Simulation summary

With r²SCAN+rVV10//rev-vdW-DF2, we obtain for the elementary step BOH* + * → OH* + B* on Ru(0001) (remark: not checked against measurements) a Δ_rE for separately adsorbed species of 0.88 eV. Calculations on the reaction tBuCOOH → C5H9O2* + H* (by C-H scission; tBuCOOH = pivalic acid) on clean (110) surface of molybdenum (slab cell with a surface area of 1.12 nm²) with rev-vdW-DF2//r²SCAN+rVV10 (remark: not checked against measurements) yield an E(adsorbed products) − E(separated reactants), with the surface annealed of -1.83 eV. With PBE0-D3(BJ) on r²SCAN+rVV10 geometries, we obtain for the reaction Si-O + HF → Si-F + H-O of one molecule with one Si-O bond in a-SiO2 with a low mass density (lowest among the bonds of this kind examined) (remark: the same calculation in r2SCAN+rVV10 missed its lab check on reaction energies; the glass is a bond-switching model) a net reaction energy E_rxn (reference: molecule in vacuum and empty glass matrix, negative values favorable) of -0.79 eV.